Task: estimate the DFT (r2SCAN) result for the (11-20) surface of Zr4C3P (R-3m) (6.7 Å film).
Answer: nearest-neighbor distance averaged over all atoms 2.226 Å, separation of the film's two opposite outermost atomic planes 5.984 Å and shortest interatomic distance 2.130 Å

Task: estimate the DFT (r2SCAN) result for a neutral vacant Ga site (Vac_Ga) (site 3 of 3) in Sr2ZnGa4Al3 (P-4m2, no. 115) (simulation box of 30 atoms).
Answer: average outward movement of the atoms coordinating the defect site -0.046 Å and maximum host-atom displacement Δr_max 0.081 Å

Q: What does r2SCAN+rVV10 give for a neutral vacant Pb site (Vac_Pb) (site 4 of 4) in ordered Pb2SnSe1.5Te1.5 (P1, no. 1) (24-atom supercell, elemental reference states)?
A: The defect formation energy is 1.62 eV.

Task: estimate the DFT (r2SCAN) result for ScFe6Ga6 (C2/m, no. 12).
Answer: DOS near E_F (about ±0.4 eV) 0.466 states/eV per atom, electron spin polarization in an energy window around E_F 1.43 % and highest spin magnetic moment among all atomic sites 2.439 μB

Q: What does hybrid DFT (HSE06) give for Ti3InN (C2/m)?
A: The DOS near E_F (about ±0.2 eV) is 0.443 states/eV per atom.

Q: What does rev-vdW-DF2 give for an atomically thin sheet of TaPt2S3Se3 (Cm, no. 8) (2-layer-thick film) (remark: doubtful)?
A: The work function is 4.67 eV.

Q: What does GAM give for K2Li2ThS4 (C2/m, no. 12)?
A: The calculated E_g is 2.99 eV.

Q: What does r2SCAN+D3(BJ)-ATM give for Mg2CdSc6In3 (C2/m, no. 12)?
A: The average volume per atom is 22.0 Å3/atom.

Task: estimate the evGW0@PBEsol result for KAg3ZrSe3S (R3m, no. 160).
Answer: calculated E_g 2.08 eV

Q: What does HISS give for Mn2NiAl3 (P4/mmm, no. 123)?
A: The calculated E_g is 0.00 eV.

Task: estimate the hybrid DFT (HSE06) result for the SrCuBi(11-20) surface (P-6m2, no. 187) (film thickness 9.1 Å).
Answer: ionisation energy 3.47 eV

Q: What does PET-MAD-S 1.6 (machine-learned potential) give for the Sc2Ti2CBi2(001) surface (I4/mmm, no. 139) (film thickness 14.9 Å)?
A: The surface energy per unit area is 0.49 J/m².

Task: estimate the DFT (PBEsol) result for ZrPtPdIn (F-43m, no. 216).
Answer: E_f -0.80 eV per atom

Q: What does DFT (r2SCAN) give for the Ni5Ge(010) surface (Cmmm, no. 65) (film thickness 20.7 Å)?
A: The net magnetization is 0.29 Bohr magnetons per atom.

Task: estimate the hybrid DFT (HSE06) result for the NiAgSe3(010) surface (C2/m, no. 12) (film thickness 5.8 Å).
Answer: ionisation energy 5.73 eV

Q: What does DFT (PBEsol) give for a film, in (110) orientation, of Sr4ZnIn (~8 Å thick, outermost In replaced by Al)?
A: The nearest-neighbor distance averaged over all atoms is 3.311 Å, the z_max − z_min of the atomic positions is 5.702 Å and the nearest-neighbour distance from a substitution site to the rest of the slab is 3.307 Å.